1. t-LaVO$_4$: r²SCAN net magnetization 0.0 μB/atom
2. MgHg$_4$S$_5$ (I$\bar{4}$m2), interstitial carbon atom: the study of a defect (r2SCAN+rVV10, against HSE06's band edges) formation energy of the defect with the Fermi level at mid-gap, under growth conditions that favour it 2.31 eV, midgap interstitial formation energy E$_{form}$ relative to the elemental phase 2.31 eV
3. BaAl(BO$_3$)F$_2$ (P$\bar{6}$2c): DD-r2SCANH with spin-orbit coupling DD-r²SCANH direct–fundamental gap difference E$_g$,dir − E$_g$ 0.07 eV
4. (001) HoAgTe$_2$ surface (P$\bar{4}$2$_1$m): r²SCAN (remark: 4f levels left out) electron affinity χ from a semilocal functional 3.87 eV, semilocal IP 4.96 eV